Computed values

Compound & Space group & System & Method & Remark & Relative volume variation [%] \\
\hline
lithium hexafluorohafnate (Li2HfF6) & P-31m, trigonal & P = 9 GPa & r²SCAN & - & -9.729 \\
Ga4BP5 & R3m, rhombohedral & P = 6 GPa & HSE06 & - & -5.417 \\
NbCo3 & I4/mmm & at 4.5 GPa & PBEsol & - & -1.829 \\
AuSe2Br6 & P-1, triclinic & P = 2 GPa & r2SCAN+D3(BJ) & - & -10.24 \\
silver indium antimonide (AgIn3Sb3) & I4mm, tetragonal & P = 1.5 GPa & PBEsol & - & -2.490 \\
BaSrNi6 & R-3m & at 6 GPa & r²SCAN & - & -6.666 \\
titanium gallium nitride (Ti3GaN2) & P63/mmc, hexagonal & P = 5 GPa & r²SCAN & - & -2.403 \\
intermetallic Ti3Au2In & P4/mmm, tetragonal & P = 16 GPa & PBEsol & - & -8.980 \\
Mn6CN2 & P-31m, trigonal & P = 15 GPa & PBEsol & - & -5.384 \\
tungsten molybdenum selenide (W2MoSe6) & P-6m2, hexagonal & P = 0.5 GPa & r2SCAN+D3(BJ) & - & -1.224 \\
Ti5Si & R32 & at 5 GPa & r²SCAN & - & -3.593 \\
Ga5Al3TeSe7 & P3m1 & at 6 GPa & HSE06+D3 & - & -14.06 \\
sodium copper nitride (Na5CuN2) & I4/mmm, tetragonal & P = 6 GPa & r²SCAN & - & -13.68 \\
intermetallic Hf3In2 & R-3m, rhombohedral & P = 0.5 GPa & r²SCAN & - & -0.439 \\
Ga2B2N3As & P3m1 & at 4 GPa & r2SCAN+rVV10 & - & -8.780 \\
intermetallic Ta5Nb3Mn4In4 & I4mm, tetragonal & P = 5 GPa & r²SCAN & - & -2.812 \\
Pb5S2SeTe2 & I4mm, tetragonal & P = 1.5 GPa & r²SCAN & - & -3.697 \\
titanium molybdenum tantalum carbide (TiMoTaC3) & P3m1, trigonal & P = 16 GPa & r²SCAN & - & -4.559 \\
Ge2Si3C7 & Amm2, orthorhombic & P = 3 GPa & r2SCAN+rVV10 & - & -6.745 \\
Ti3Mo2Al & P4/mmm & at 8 GPa & r²SCAN & - & -4.669 \\
MgCdCo2Ni2In2 & P-4m2, tetragonal & P = 2 GPa & PBEsol & - & -1.460 \\
Pt3Mn4 & R3 & at 5 GPa & PBEsol & not the ground state; doubtful: the cells may be in different spin or electronic states, so their differences needn't come from the stated change & -6.964 \\
scandium platinum phosphide (Sc2Pt8P) & P4/mmm, tetragonal & P = 4.5 GPa & r²SCAN & - & -1.906 \\
chromium niobium hafnium nitride (Cr3NbHf2N6) & P3m1, trigonal & P = 5 GPa & PBEsol & - & -1.734 \\
Ge2Sn3ZnO6 & P4mm & at 2 GPa & r2SCAN+rVV10 & - & -5.044 \\
Hf2Zr2C3O & R-3m, rhombohedral & P = 5 GPa & r²SCAN & - & -2.103 \\
cobalt platinum palladium silicide (CoPtPdSi3) & P4mm, tetragonal & P = 5 GPa & r²SCAN & - & -2.411 \\
intermetallic Mg4CuGa & I422, tetragonal & P = 6 GPa & r²SCAN & - & -8.384 \\
NaH6PO6 & P212121, orthorhombic & P = 5 GPa & r²SCAN & - & -13.67 \\
intermetallic W3MoCu2Co10 & P4/mmm, tetragonal & P = 7.5 GPa & r²SCAN & - & -2.651 \\
sodium hexafluoroiridate(IV) (Na2IrF6) & P-31m, trigonal & P = 2.5 GPa & r²SCAN & - & -4.354 \\
InGaNSb & P3m1, trigonal & P = 6 GPa & r²SCAN & - & -9.716 \\